compound & case & theory & widest angle at tantalum between two Ta–Cl bonds [degrees] \\
\hline
gaseous TaCl5(AsH3) & name: (arsine)pentachlorotantalum & ωB97X-D3(BJ) & 162 \\